Simulation summary

| formula | symmetry | system | experiment | functional | remark | result |
|---|---|---|---|---|---|---|
| anatase (O₂Ti) | - | - | band gap 3.2 eV (anatase, bulk) | HSEsol | - | theoretical band gap 3.54 eV |
| L10 FeNi | P4/mmm | neutral interstitial oxygen, 32-atom cell | - | r²SCAN | - | density of states within about 0.4 eV of the Fermi level 0.565 states/eV per atom; spin polarisation near the Fermi level -52.90 %; largest spin moment on one atom 2.904 μB |
| orthorhombic P₂W(010) | - | 5.6 Å film | - | PBE | - | work function 5.10 eV |
| C₃Hf₂Ti(001) | Immm | 9.6 Å film | - | PBE | - | work function 2.82 eV |
| AlAs₂In₂Sb | P3m1 | - | - | PET-OMAD-S (machine-learned potential) | - | elastic constant C44 22.13 GPa; Poisson's ratio (Hill average) 0.297; Vickers hardness (empirical estimate) 3.648 GPa; longitudinal speed of sound in a polycrystal 4.032 km/s; transverse speed of sound in a polycrystal 2.166 km/s; elastic Debye temperature 236.0 K |
| CuSn4 | Ccce | - | - | PBE | - | lattice constant a 6.396 Å; lattice constant b 12.04 Å; lattice constant c 6.383 Å; density 7.277 g/cm³; mean distance to the nearest neighbour 2.803 Å; shortest distance between two atoms 2.803 Å |
| BaPbS₄Sn₂(010) | C2/m | 10.5 Å film | - | PBEsol | - | theoretical band gap 0.81 eV |
| NbW₂(100) | I4/mmm | 4.8 Å film | - | PBEsol | - | work function 3.86 eV |
| Co | - | (110)-oriented film, about 9 Å thick, with Ir for the outermost Co | - | PBEsol | - | theoretical band gap 0.00 eV |
| NbP(112̄0) | P6̄m2 | 4.9 Å film | - | r²SCAN | - | surface energy 2.36 J/m2 |
| LiTi2O4 | I41/amd | Fe substituting for Li, 1 in 4 | - | LDA | - | density of states within about 0.4 eV of the Fermi level 0.525 states/eV per atom; spin polarisation near the Fermi level -31.44 %; net spin moment of the cell 2.863 μB; largest spin moment on one atom 3.325 μB |
| wurtzite MgTe | - | substitutional aluminum on the magnesium site, 1 in 18 | - | PBE | doubtful | net spin moment of the cell 0.500 μB; largest spin moment on one atom 0.082 μB |